| formula | system | theory | remark | result |
|---|---|---|---|---|
| gas-phase reaction Si(CH3)3(OC(CF3)(CHC(CF3)(O))) → Si(CH3)(OC(CF3)(CHC(CF3)(O))) + C2H6 | - | PBE0-D3(BJ) | not checked against measurements; a ground state's spin is unsure | reaction enthalpy at 298 K 179.0 kJ/mol; reaction entropy at 298 K and 1 bar 139 J/(mol K) |
| gas-phase silyl group transfer between RhCl(CO)$_2$ and Si$_2$Cl$_6$ producing Rh(SiCl$_3$)(CO)$_2$ and SiCl$_4$ | - | ωB97M-V//ωB97X-D3(BJ) | not checked against measurements | reaction enthalpy at 298 K -89.4 kJ/mol; Gibbs energy of reaction at 100 °C and 1 bar -85.4 kJ/mol; Gibbs energy of reaction at 200 °C and 1 bar -84.7 kJ/mol; Gibbs energy of reaction at 300 °C and 1 bar -84.2 kJ/mol; Gibbs energy of reaction at 400 °C and 1 bar -83.7 kJ/mol |
| gas-phase reaction WO2Cl2 + NH3 → WO2Cl(NH2) + HCl | - | PBE0-D3(BJ) | not checked against measurements | reaction enthalpy at 298 K 30.6 kJ/mol; reaction entropy at 298 K and 1 bar -1 J/(mol K) |
| gas-phase reaction Si(CH3)3(N(CH3)2) → Si(CH2)(CH3)(N(CH3)2) + CH4 | - | PBE0-D3(BJ) | not checked against measurements | reaction enthalpy at 298 K 204.3 kJ/mol; reaction entropy at 298 K and 1 bar 140 J/(mol K) |
| gas-phase abstraction Mo(N(CH3)2)4 + H → Mo(CH3NCH2)(N(CH3)2)3 + H2 | - | PBE0-D3(BJ)//ωB97X-D3(BJ) | the same calculation in ωB97M-V missed its lab check on transition metals' reaction enthalpies | reaction enthalpy at 298 K -133.9 kJ/mol |
| gas-phase reaction ZnH(NMe2) → ZnH2 + MeN=CH2 | - | CCSD(T)//PBE0-D3(BJ) | not checked against measurements | reaction enthalpy at 298 K 112.5 kJ/mol |
| gas-phase reaction PH2(tBu) + HF → PH(tBu)F + H2 | - | ωB97M-V//PBE0-D3(BJ) | - | reaction enthalpy at 298 K -16.7 kJ/mol; Gibbs energy of reaction at 298 K and 1 bar -12 kJ/mol; Gibbs energy of reaction at 500 K and 1 bar -8 kJ/mol; Gibbs energy of reaction at 700 K and 1 bar -5 kJ/mol |
| gas-phase reaction Ru(MeCp)2 → Ru(MeCp) + MeCp | - | r2SCAN-D4//PBE0-D3(BJ) | not checked against measurements | reaction enthalpy at 298 K 561.9 kJ/mol |
| gas-phase reaction Al(N(CH3)2)2(hfac) → AlH(N(CH3)2)(hfac) + CH3NCH2 | hfac: hexafluoroacetylacetonate | ωB97M(2)//PBE0-D3(BJ) | not checked against measurements | reaction enthalpy at 298 K 165.7 kJ/mol |
| gas-phase reaction Co(EtCp)2 + HF → Co(EtCp)F + EtCpH | - | r2SCAN-D4//PBE0-D3(BJ) | not checked against measurements; a ground state's spin is unsure | reaction enthalpy at 298 K 98.7 kJ/mol |
| gas-phase reaction Zr(tBu)4 → ZrH(tBu)3 + Me2C=CH2 | - | r2SCAN-D4//PBE0-D3(BJ) | not checked against measurements | reaction enthalpy at 298 K 83.6 kJ/mol |
| gas-phase reaction RuO4 + HOSiH2OSiH2OH → RuO3(OSiH2OSiH2OH)(OH) | second reactant: a molecular model of a pair of neighbouring silanols; surface modeled: silica | ωB97M-V//ωB97X-D3(BJ) (ωB97X-V for some structures) | not checked against measurements; the new group bends back onto the metal, which a surface may not allow; a species has a lower, rearranged form | reaction enthalpy at 298 K 86.3 kJ/mol; Gibbs energy of reaction at 100 °C and 1 bar 153.8 kJ/mol; Gibbs energy of reaction at 200 °C and 1 bar 172.0 kJ/mol; Gibbs energy of reaction at 300 °C and 1 bar 189.9 kJ/mol; Gibbs energy of reaction at 400 °C and 1 bar 207.7 kJ/mol |
| the gas-phase protolysis In(CH3)3 + N2H4 → In(NH2NH)(CH3)2 + CH4 | - | r2SCAN-D4//ωB97X-D3(BJ) | - | reaction enthalpy at 298 K -50.8 kJ/mol |
| gas-phase ligand exchange between Ni(TMEDA)Cl$_2$ and BH$_3$ to give NiH(TMEDA)Cl and BH$_2$Cl | tmeda: tetramethylethylenediamine | ωB97M-V//ωB97X-D3(BJ) | not checked against measurements; a ground state's spin is unsure | reaction enthalpy at 298 K 69.6 kJ/mol; Gibbs energy of reaction at 100 °C and 1 bar 60.8 kJ/mol; Gibbs energy of reaction at 200 °C and 1 bar 58.4 kJ/mol; Gibbs energy of reaction at 300 °C and 1 bar 56.0 kJ/mol; Gibbs energy of reaction at 400 °C and 1 bar 53.6 kJ/mol |
| gas-phase ligand-exchange reaction CoCl$_2$ + Al(CH$_3$)$_3$ → Co(CH$_3$)Cl + Al(CH$_3$)$_2$Cl | - | PW6B95-D3(BJ)//ωB97X-D3(BJ) | not checked against measurements | reaction enthalpy at 298 K -7.3 kJ/mol |
| the gas-phase reaction MoO2I → MoO2 + I | - | ωB97M-V//PBE0-D3(BJ) | not checked against measurements | reaction enthalpy at 298 K 294.0 kJ/mol |